At the r2SCAN level, Mo-doped Cu(111)/bcc Ta(110) coincidence interface (1 solute per 0.78 nm², 14:10 surface unit cell match, twist angle 10.2°, Ta strain 3.1% and -2.7%) (remark: this method missed its lab check; an idealized interface, with no sites tried inside the Ta; the conductor would break within itself first) shows a Rice-Wang embrittlement energy per solute atom, signed negative for embrittlers and positive for cohesion enhancers, solute ending up on the Cu fracture surface of 1.07 eV and a solute-induced change in work of separation, with the solute on the Cu side after fracture of 0.22 J/m^2.

At the r2SCAN+rVV10 level, one Cl2 molecule in GeSe2 in non-crystalline form (lowest-energy interstitial site of one cell, centre 3.14 Å from the nearest pristine host atom, shortest contact with the host Cl···Se 2.93 Å, static configuration) (remark: a learned potential made the glass; for the intact gas, which may also react with the glass) shows a net AIM charge on the molecule of -0.29 e, a bond length r of the molecule of 2.113 Å, a maximum host-atom displacement of 0.39 Å and a strain energy stored in the glass of 0.10 eV.

At the level of a collision-limit estimate on PBE0-D3(BJ), the gas-phase reaction InMe2(SiCl3) → InMe2 + SiCl3 (remark: not checked against measurements) shows a log10 of the upper-bound first-order rate constant (s⁻¹) in the high-pressure limit at 200 °C of -10.2, a log10 of the upper-bound first-order rate constant (s⁻¹) in the high-pressure limit at 300 °C of -5.1 and a log10 of the upper-bound first-order rate constant (s⁻¹) in the high-pressure limit at 400 °C of -1.5.

According to r2SCAN, near-interface O interstitial in HfSiO4/Si(001) (0.8 Å into the Si from interface 2, the lower (001) face of Si against HfSiO4, bonded to 2 Si at charge 0, bonded to 1 Hf + 1 Si at charge -2, Fermi level at the VBM of Si, against O2 molecules) (remark: one site in one model; not checked against measurements) has a defect formation energy E_f for q = 0 of -3.66 eV.

At the HSE06 (relaxed in HSE06) + transition-state theory with r2SCAN prefactors level, interstitial H in amorphous In-Zn-O with an In/Zn atomic ratio of 1/3 (structure 4, 153 atoms per cell) (remark: a learned potential made the glass; the activation energy is too high, to judge by measurements) shows a log10 of the diffusion prefactor in cm²/s (charge +1, 100 to 400 °C) of -1.3.

At the HSE06 level, the V_O-La_Al associate in α-aluminum oxide (total magnetic moment 0 μB for q = 0 and 1 μB for q = -1) (remark: such values missed their lab check) shows a ΔE_rel at q = 0, initial geometry q = -1 of 1.27 eV, a Huang–Rhys S of the final charge state 0 after a vertical transition at the geometry of charge state -1 of 27, a ħω_eff, charge state q = 0, along the 0/-1 configuration coordinate of 38 meV, a ΔE_rel at q = -1, initial geometry q = 0 of 1.29 eV, a Huang–Rhys S of the final charge state -1 after a vertical transition at the geometry of charge state 0 of 27 and a ħω_eff, charge state q = -1, along the 0/-1 configuration coordinate of 39 meV.

At the harmonic transition-state theory on optB88-vdW//rev-vdW-DF2 level, the reaction Ru(acac)2(CO)2* → Ru(acac)2(CO)* + CO* on Ru/Si-terminated CsCl-type RuSi(110) (acac: acetylacetonate) (remark: the same calculation in rev-vdW-DF2 missed its lab check on barriers) shows a base-10 logarithm of the forward reaction rate constant in s⁻¹ at 200 °C of 9.9, a base-10 logarithm of the forward reaction rate constant in s⁻¹ at 300 °C of 10.6 and a base-10 logarithm of the forward reaction rate constant in s⁻¹ at 400 °C of 11.1.

According to r2SCAN+rVV10 on rev-vdW-DF2 geometries, an ordered monolayer of the silanetriol C10H7F17O3Si (O-H* + R-Si(OH)3 → O-Si(OH)2R* + H2O, R = 1H,1H,2H,2H-perfluorodecyl) on hydroxylated wurtzite ZnO(0001), with 5.6 bridging OH per nm² (3.7 molecules per nm², 2 per cell) (remark: this kind of calculation missed its lab check; the polar slab has an unscreened field; such changes were mostly too negative; the silanes aren't cross-linked; protons moved, so the layer isn't quite the equation's product; includes a rearrangement of the surface) has a WF shift vs. uncoated substrate (flat-band vacuum-level step) of 4.33 eV.

According to RPBE//rev-vdW-DF2, the reaction cyclo[C(CH3)(SiI2)CHCHCHCH]* → cyclo[C(CH3)(SiI)CHCHCHCH]* + I* on Si-terminated ZrSi2(021) (axes c < a < b) (remark: the saddle has no imaginary mode on a rigid slab; the barrier may be too low, as DFT didn't follow the whole path) has a forward activation barrier from the adsorbed reactant of 0.03 eV.

At the RPBE level, in-plane Sc diffusion at the Rh(111)/TiN(111) coincidence interface (Ti-terminated TiN) (16:13 supercell match, relative rotation 13.9°, with the strain (-0.4% and -0.4%) applied to TiN) (remark: the same calculation in r2SCAN missed its lab check; an idealized interface; metastable, as the host can rebuild around the defect) shows an activation energy for diffusion along [-101] (including any defect formation energy) of 2.92 eV, an activation energy for diffusion along [1-21] (including any defect formation energy) of 2.92 eV, an activation energy in the easiest direction minus the bulk value of -0.33 eV and a difference between grain-boundary and bulk activation energies plus segregation energy (lowest-barrier direction) of -0.38 eV.

According to DD-r2SCAN + one-dimensional multiphonon theory with HSE06 coupling, the V_In-Li_Zn associate in IGZO in P2/m (cation-ordered structure, In site coordinated by 6 O, average distance 2.19 Å, total magnetic moment 1 μB for q = -1 and 2 μB for q = -2, metastable configuration for q = -1) (remark: may be a broken-symmetry spin state; one charge is never the lowest (negative U); the carrier's state changes on the way, so the curve is extrapolated; the carrier changes its orbital on the way; from an extrapolated curve; such values missed their lab check badly, and real capture can be far faster) has a direct non-radiative multiphonon capture cross-section for electrons at 300 K, defect initially in charge state -1 of 1.1e-20 cm².

At the r2SCAN on HSE06 geometries level, the V_O-Cl_O associate in monoclinic zirconium dioxide in P21/c (charge 0, spin 1/2, on the O site with 3 Zr at a mean 2.09 Å and the O site with 3 Zr at a mean 2.09 Å, about C1 symmetry, nucleus: Cl with 4 Zr at 2.42 to 3.11 Å and 2 O at 2.69 to 2.71 Å, part of the defect, 2.42 Å from the atom with the most spin) shows a quadrupolar coupling constant CQ of chlorine-35 of 10.9 MHz and a N↑ − N↓ in the atom's Voronoi cell of 0.034 electrons.

At the PBEsol on HSE06 geometries level, the V_Y-V_O associate in bixbyite yttria (charge -2, spin 1/2, on the Y site with 6 O at a mean 2.28 Å, about C1 symmetry, nucleus: O with 4 Y at 2.25 to 2.30 Å, 6.26 Å from the atom with the most spin) shows an a_iso(¹⁷O) of -11.1 MHz, a ¹⁷O anisotropic hfi parameter (A∥ − a)/2 of -1.61 MHz, a ¹⁷O CQ of -0.76 MHz and a N↑ − N↓ in the atom's Voronoi cell of 0.012 electrons.

At the r2SCAN+rVV10 level, the reaction Sb(CH3)3(g) → Sb(CH3)2* + CH3* (dissociative adsorption; Sb(CH3)2 goes to the Ge adatom and CH3 to the Ge rest atom) at an adatom and the nearest rest atom (bare Ge and bare Ge) on clean germanium (111) surface with a 2×2 array of adatoms (in-plane supercell area 1.66 nm²) (remark: its electronic state is in doubt) shows a R(Sb-Ge) in the transition-state geometry, new bond of 4.79 Å, a R(C-Ge) in the transition-state geometry, new bond of 2.16 Å, a d(Sb–C) at the TS (bond cleaved) of 2.54 Å and a lower bound on the magnitude of the imaginary frequency at the transition state of 305 1/cm.

According to HSE06 on r2SCAN geometries, an extra Sn atom in amorphous Si4O5N2 (mean over cells' lowest sites) (remark: not checked against measurements; a learned potential made the glass; charge or spin leaves the guest in some cells) has a transition level ε(+/2+) measured from the VBM of 2.34 eV and a transition level ε(0/+) measured from the VBM of 2.62 eV.

At the finite-field PBEsol level, those unreacted O-H bonds that were held in place (5 per cell) around the step O-HfCl3* + H2 → O-HfHCl2* + HCl (earlier: HfCl4 binds at O-H and loses Cl as HCl) on α-cristobalite SiO2(101) with 4.9 single silanols per nm² (1.6 nm² cell) (remark: not checked against measurements; the product may have lower forms; each bond is taken as a local mode) shows a total integrated IR intensity of their stretching bands after the step (out-of-plane polarization) of 167 km/mol.

According to rev-vdW-DF2, clean TaC(100) with adsorbed HBr (coverage 0.78 per nm², reacted: split into Br (on Ta) and H (on Ta), 1 Br-H bond opened) has a closest bonding distance of adsorbate Br to surface Ta of 2.58 Å.

According to optB88-vdW//rev-vdW-DF2, the reaction HfSi(s) + SiH4(g) → HfSi2(s) + 2 H2(g) (remark: not checked against measurements) has a reaction energy (electronic) of -0.16 eV, a ΔG at 200 °C with each gas at 1 bar of -0.69 eV, a ΔG at 300 °C with each gas at 1 bar of -0.79 eV and a ΔG at 400 °C with each gas at 1 bar of -0.89 eV.

According to BEEF-vdW on rescaled rev-vdW-DF2 geometries, an atomic N overlayer on stepped Mo(321) (N coverage of 10.8 atoms/nm²) (remark: the same calculation in rev-vdW-DF2 missed its lab check on pure metals) has a per-N average adsorption energy relative to gaseous NH3 minus 3/2 gaseous H2, negative if exothermic of -0.55 eV.

At the ωB97M-V//r2SCAN+rVV10 level, the reaction Mg(C5H5)2(g) + NH2* → NH(MgC5H5)* + C5H6(g) (exchange with a surface group; the two bonds swap partners) at a surface Ga atom on otherwise clean In0.25Ga0.75N(10-10) surface (neighbouring N site occupied by H, cell area 1.39 nm²) (remark: not checked against measurements; a higher saddle may lie on the way; a lower path may exist; crowded by its periodic images; one random arrangement of the alloy; the saddle covers only a later part of the step; the saddle covers only part of the step) shows a reverse barrier height with respect to the products in their adsorbed state of 0.52 eV.

According to LAK on r2SCAN geometries, an O atom (bonded to 3 In and 1 Zn; 3.38 Å from the defect) at an O vacancy with one H 2.6 Å away (charge -1; as H on metal; the missing O was bonded to 2 In and 2 Zn; the metals nearest to the vacant site are In at 1.6 Å, In at 1.9 Å, Zn at 2.6 Å, Zn at 2.7 Å and Zn at 2.9 Å) in amorphous 5:1:6 indium-gallium-zinc oxide (remark: such values missed their lab check; a learned potential made the glass; it may ionize in a larger cell; metals trap two of the electrons, and in HSE06 such forms are almost never as stable as charge +1) has a C_Q(¹⁷O) of -1.76 MHz.

According to harmonic transition-state theory on rev-vdW-DF2, Ir(acac)2 → Ir(CH3C(O)CHC(CH2)O)(acac) + H (all species adsorbed on Ir(100)) (acac: acetylacetonate) (remark: this method missed its lab check on barriers; the barrier may be far too high, as the path may not begin at the reactant's lowest pose) has a base-10 logarithm of the forward reaction rate constant in s⁻¹ at 200 °C of 2.3, a base-10 logarithm of the forward reaction rate constant in s⁻¹ at 300 °C of 3.9, a base-10 logarithm of the forward reaction rate constant in s⁻¹ at 400 °C of 5.0 and a lg(k_rev/s⁻¹) at 300 °C, site-normalised, unit coverages of -2.2.

At the PBEsol ΔSCF on r2SCAN+rVV10 geometries level, an O atom (bonded to Mo) of intact adsorbed MoOCl4 on clean (111) surface of rhodium (surface coverage 1.01 nm⁻²) (remark: not checked against measurements; at best metastable, as a reacted form is lower; a charge-transfer final state, so the main line may lie higher) shows a BE(O 1s) + Φ(adsorbate-free surface) − BE(O 1s, O bonded to Mo in MoOCl4 gas) of -3.62 eV.

At the HSE06 level, the Fe_Ga-F_O associate in beta-gallium(III) oxide in C2/m (charge 0, spin 2, on the O site with 3 Ga at a mean 1.91 Å and the Ga site with 6 O at a mean 2.00 Å, about C1 symmetry, nucleus: O with 2 Ga at 1.81 to 1.82 Å and 1 Fe at 1.98 Å, 1.98 Å from the atom with the most spin) shows a l = 1 component of the spin population in the atom's PAW sphere of 0.032 electrons.

At the HSE06 level, Al_Hf point defect close to the interface of amorphous HfO2 on amorphous Al2O3 (1.1 Å deep in the a-HfO2 layer measured from interface 2, bonded to 6 O) (remark: one site in one model; includes a wider rearrangement of the stack; involves a charge at which the stack's own anions bond to each other; not converged with the cell's size; this method missed its lab check; includes rebonding) shows a mass-weighted structural difference between the equilibrium geometries in charge states +1 and -1 of 19.6 amu^½ Å.

According to r2SCAN, Nb on Ta's site in TaB2 in P6/mmm (remark: not checked against measurements; the ideal crystal is unstable in this method) has a Nb impurity formation energy, referenced to bulk Nb and bulk Ta of -0.27 eV.

According to r2SCAN on HSE06 geometries, Pt_Sn in rutile stannic oxide in P42/mnm (charge +1, spin 1/2, about D2h symmetry, nucleus: O with 1 Pt at 1.94 Å and 2 Sn at 2.16 Å, 1.94 Å from the atom with the most spin, mean of 2 alike) has a ¹⁷O CQ of -5.78 MHz and a N↑ − N↓ in the atom's Voronoi cell of 0.187 electrons.

At the r2SCAN on r2SCAN+rVV10 geometries level, an F atom (bonded to 3 Pd of the surface; one of 2 alike) of reacted XeF2 (split into Xe (on Pd) and 2 × F (on Pd)) on clean (111) surface of palladium (surface coverage 0.95 nm⁻²) (remark: other products may be lower) shows a ground-state Bader charge of F of -0.63 e, a net Bader charge of the core-ionized fluorine atom, core-hole charge included of -0.05 e and a Bader electrons gained by the adsorbate upon core-hole creation (overestimates the charge transfer) of 0.44.

At the r2SCAN level, Ba_Y in yttrium aluminum garnet (Y3Al5O12) shows a Bader charge on Ba for defect charge state q = -1 of 1.51 e.

According to PBEsol, zinc-doped ZrO2, monoclinic P21/c polymorph, 3.12% cation-site substitution, 1.56% of O sites vacant as compensation (polar-phase (001) in-plane lattice, ε∥ = +2%, this phase in its lowest-energy epitaxial orientation, single quasirandom Zr31ZnO63 supercell) (remark: not checked against measurements) has a relative energy with respect to the ferroelectric Pca2_1 film of -81.2 meV per formula unit.

At the HSE06 level, amorphous In2O3 with one O atom replaced by F (4-fold O site, pre-defect In–O distances 2.12/2.15/2.17/2.47 Å) (remark: a learned potential made the glass; not checked against measurements; one site in one model; includes a lasting rearrangement of the glass) shows a Fermi level, counted upwards from the conduction band minimum, at which the ion takes two electrons and parts into a neutral O vacancy and a distant ion (charge +1) of 0.82 eV.

According to HSE06 on r2SCAN geometries, a Ga atom (neighbours O at 1.86, 1.88, 1.95, 1.97 and 2.12 Å; nearest metal In at 2.97 Å; 2.2 Å from the defect) at an O vacancy (charge +2; the missing O was bonded to 1 In and 2 Ga; nearest metals Ga at 2.1 Å, Ga at 2.2 Å, In at 2.8 Å, In at 3.4 Å and In at 3.5 Å) in amorphous 3:1:1 indium-gallium-zinc oxide (remark: such values missed their lab check; a learned potential made the glass) has a ⁷¹Ga C_Q of 21.2 MHz and an EFG tensor asymmetry of 0.52.